{"formula": "the gas-phase dissociative electron attachment e⁻ + BMeF → BMe + F⁻", "xc": "PBE0-D3(BJ)//ωB97X-D3(BJ)", "remark": "not checked against measurements", "thermochemical threshold at 0 K [eV]": 2.93}
{"formula": "gas-phase DEA pathway of HfCl3(OH) with HfCl3⁻ as the ionic fragment and OH as the neutral fragment", "xc": "CCSD(T)//ωB97X-D3(BJ)", "remark": "not checked against measurements", "thermochemical threshold at 0 K [eV]": 4.36}
{"formula": "the gas-phase dissociative ionization e⁻ + CHCl2Br → CCl2Br⁺ + H + 2 e⁻", "xc": "CCSD(T)//ωB97X-D3(BJ)", "thermochemical threshold at 0 K [eV]": 11.95}
{"formula": "dissociative electron capture by gaseous CF2=CH to yield C2HF and F⁻", "case": "parent molecule: 2,2-difluorovinyl radical", "xc": "ωB97M-V//ωB97X-D3(BJ)", "remark": "not checked against measurements", "thermochemical threshold at 0 K [eV]": -0.61}